{"compound": "La0.5Y0.5VO4", "space_group": "I41/amd", "system": "random alloy", "method": "HSE06", "conduction band edge near k = (0, 0, 0.19) relative to the VBM [eV]": 4.65}
{"compound": "ZnSn0.75Ge0.25P2", "space_group": "I-42d", "system": "random alloy", "method": "HSE06", "Eg to the CB edge at the BZ-boundary k-point (0.5, 0.5, 0) [eV]": 1.88, "conduction band edge near k = (0.14, 0, 1) relative to the VBM [eV]": 1.93, "conduction band edge near k = (0, 0, 0.66) relative to the VBM [eV]": 2.10}
{"compound": "Cu2MgSiSe2.5S1.5", "space_group": "No. 31", "system": "configurationally random alloy", "method": "HSE06", "conduction band edge near k = (0, 0, 0.39) relative to the VBM [eV]": 2.72}
{"compound": "LuxBi1−xVO4 (x = 0.25)", "space_group": "No. 141", "system": "configurationally random alloy", "method": "HSE06", "band gap to the lowest conduction state at the zone centre (Γ) [eV]": 4.18}
{"compound": "GaSe1−xSx (x = 0.75)", "space_group": "No. 194", "system": "configurationally random alloy", "method": "HSE06", "band gap from the valence band maximum to the conduction band edge at K [eV]": 2.42}
{"compound": "AlxGa1−xP (x = 0.108)", "space_group": "No. 216", "system": "configurationally random alloy", "method": "HSE06", "energy gap Eg (VBM → CB at X) [eV]": 2.28, "Ec(L) − E_VBM [eV]": 2.60}
{"compound": "Cu2CdGeTe2.5Se1.5", "space_group": "No. 121", "system": "configurationally random alloy", "method": "HSE06", "Eg to the CB edge at the BZ-boundary k-point (0.5, 0.5, 0) [eV]": 0.87}
{"compound": "IrSbS1−xTex (x = 0.25)", "space_group": "No. 198", "system": "configurationally random alloy", "method": "HSE06", "conduction band edge near k = (0.2, 0.2, 0) relative to the VBM [eV]": 1.92, "conduction band edge near k = (0.48, 0.48, 0.48) relative to the VBM [eV]": 1.99, "conduction band edge near k = (0.2, 0, 0) relative to the VBM [eV]": 2.00}
{"compound": "Bi2O2Te0.25Se0.75", "space_group": "No. 139", "system": "configurationally random alloy", "method": "HSE06", "Eg to the CB edge at the BZ-boundary k-point (0.5, 0.5, 0) [eV]": 1.14}
{"compound": "MgWxMo1−xO4 (x = 0.25)", "space_group": "No. 13", "system": "configurationally random alloy", "method": "HSE06", "conduction band edge near k = (0, 0.34, 0) relative to the VBM [eV]": 4.14, "conduction band edge near k = (0.26, 0.36, −0.25) relative to the VBM [eV]": 4.31, "conduction band edge near k = (0.5, 0.44, 0) relative to the VBM [eV]": 4.31, "conduction band edge near k = (0.4, 0.29, 0.11) relative to the VBM [eV]": 4.33, "band gap to the lowest conduction state at the zone centre (Γ) [eV]": 4.42}
{"compound": "Cu2ZnSi0.25Ge0.75S4", "space_group": "No. 31", "system": "configurationally random alloy", "method": "HSE06", "conduction band edge near k = (0, 0, 0.4) relative to the VBM [eV]": 2.23, "conduction band edge near k = (0, 0.5, 0.34) relative to the VBM [eV]": 2.34}
{"compound": "Cu2MgSiSe3.583S0.417", "space_group": "No. 31", "system": "configurationally random alloy", "method": "HSE06", "conduction band edge near k = (0, 0, 0.39) relative to the VBM [eV]": 2.55}
{"compound": "Cu2ZnGeS2Se2", "space_group": "No. 121", "system": "configurationally random alloy", "method": "HSE06", "Eg to the CB edge at the BZ-boundary k-point (0.5, 0.5, 0) [eV]": 1.41}
{"compound": "BiSbS3", "space_group": "No. 62", "system": "configurationally random alloy", "method": "HSE06", "Eg to the CB edge at the BZ-boundary k-point (0, 0, 0.5) [eV]": 2.02, "conduction band edge near k = (0, 0.26, 0) relative to the VBM [eV]": 2.11, "conduction band edge near k = (0.33, 0, 0) relative to the VBM [eV]": 2.30}
{"compound": "Cu3Sb0.75As0.25S4", "space_group": "No. 121", "system": "configurationally random alloy", "method": "HSE06", "remark": "The semilocal gap was 0.08 eV narrower at other k-points than at the end members' valleys, so the gap is too wide by about that", "Eg to the CB edge at the BZ-boundary k-point (0.5, 0.5, 0.5) [eV]": 0.76}
{"compound": "GaP0.109As0.891", "space_group": "F-43m", "system": "random alloy", "method": "HSE06", "Ec(L) − E_VBM [eV]": 1.80}